Calculated properties

Task: estimate the DFT-PBEsol result for the band of the rock of CH3 bonded to Si (mixed with the antisymmetric Si-C stretch of CH3 bonded to Si; the 2nd highest in wavenumber of 3 such; 2 modes per cell) at the reacting site before the step O-SiMe3* + ZrCl4 → O-ZrCl3* + SiMe3Cl (earlier: SiMe3(NMe2) binds at O-H and loses NMe2 as HNMe2) on (101)-oriented alpha-cristobalite SiO2 with 4.9 Q3 Si-OH surface sites per nm² (1.6 nm² cell) (remark: such values missed their lab check in r2SCAN+rVV10).
Answer: harmonic vibrational frequency (intensity-weighted average) 740 cm⁻¹